Calculated properties

* pristine (10-10) facet of β-phase Si3N4, Cl atom (in BCl2; bonded to B; one of 2 alike) of reacted BCl3 (split into BCl2 (on N) and Cl (on Si)), adsorbed at a surface density of 0.76 × 10¹⁴ per cm²: HSE06 ΔSCF on r2SCAN+rVV10 geometries (remark: its lab check passed, but had no case like this; other products may be lower) Cl 2p3/2 binding energy (referenced to the vacuum level of the adsorbate-free surface, calibrated to one measured line) 205.39 eV
* amorphous HfO2 with 6.7 OH groups/nm², Cl atom (bonded to Hf of the surface) of reacted SiMe2Cl2 (split into C2H6ClSi (on O) and Cl (on Hf)), adsorbed at a surface density of 0.84 × 10¹⁴ per cm²: PBEsol ΔSCF on r2SCAN+rVV10 geometries (remark: its lab check passed, but had no case like this; one small patch, and a learned potential made the glass; other products may be lower) Cl 2p3/2 binding energy (referenced to the vacuum level of the adsorbate-free surface, calibrated to one measured line) 202.85 eV
* bare Cu(110) surface, Cl atom (bonded to 2 Cu of the surface) of the adsorbed product of the step MoCl5 → MoCl4* + Cl*, adsorbed at a surface density of 0.93 × 10¹⁴ per cm²: RPBE ΔSCF on r2SCAN+rVV10 geometries (remark: its lab check passed, but had no case like this; the product may have lower forms) Cl 2p3/2 core-level binding energy (CLBE, Fermi-level reference, aligned to one measured peak) 198.08 eV
* hydroxylated (-111) surface of monoclinic ZrO2 with 4.5 bridging OH groups per nm², Cl atom (in Cl4Ta; bonded to Ta, and to Zr of the surface; accepting an H bond from O; Cl-Ta 2.63 Å, Cl-surface Zr 2.75 Å) of the adsorbed product of the step O-H* + TaCl5 → O-TaCl4* + HCl, adsorbed at a surface density of 0.75 × 10¹⁴ per cm²: PBEsol ΔSCF on r2SCAN+rVV10 geometries (remark: its lab check passed, but had no case like this; the product may have lower forms) Cl 2p3/2 binding energy (referenced to the vacuum level of the adsorbate-free surface, calibrated to one measured line) 203.14 eV
* bare Ir(111) surface, Cl atom (in a molecule with no bond to the surface; bonded to Si; one of 6 alike) of intact adsorbed Si2Cl6, adsorbed at a surface density of 0.98 × 10¹⁴ per cm²: PBEsol ΔSCF on r2SCAN+rVV10 geometries (remark: its lab check passed, but had no case like this; at best metastable, as a reacted form is lower) Cl 2p3/2 core-level binding energy (CLBE, Fermi-level reference, aligned to one measured peak) 199.68 eV
* pristine NiSi(010) in the Pnma setting with b as the smallest lattice parameter, Cl atom (bonded to Ga, and to Si of the surface) of intact adsorbed GaCl3, adsorbed at a surface density of 0.89 × 10¹⁴ per cm²: r2SCAN ΔSCF on r2SCAN+rVV10 geometries (remark: its lab check passed, but had no case like this; the thin slab distorts; the surface is metastable, as it has a lower form; partly dissociated, with a bond stretched by over 18%; at best metastable, as a reacted form is lower) Cl 2p3/2 core-level binding energy (CLBE, Fermi-level reference, aligned to one measured peak) 199.15 eV
* H/Si(100)-(2×1) (1 ML, one H per dimer atom), Cl atom (in Cl4HMo; bonded to Mo; 5.1 Å above the adsorbate-free surface's top heavy atom) of reacted MoOCl4 (split into Cl4Mo (on H) and O (on Si)), adsorbed at a surface density of 0.85 × 10¹⁴ per cm²: HSE06 ΔSCF on r2SCAN+rVV10 geometries (remark: its lab check passed, but had no case like this; other products may be lower; less sure, as electrons probably drifted into a level that the hole pulls down) Cl 2p3/2 binding energy (referenced to the vacuum level of the adsorbate-free surface, calibrated to one measured line) 203.30 eV
* bare C54-TiSi2(001), Cl atom (in Cl3W; bonded to W) of reacted WCl6 (split into Cl3W (on Si and Ti) and 3 × Cl (on Ti)), coverage 0.64 per nm²: RPBE ΔSCF on r2SCAN+rVV10 geometries (remark: its lab check passed, but had no case like this; the thin slab distorts; the surface is metastable, as it has a lower form; other products may be lower; a charge-transfer final state, so the main line may lie higher) Cl 2p3/2 core-level binding energy (CLBE, Fermi-level reference, aligned to one measured peak) 197.83 eV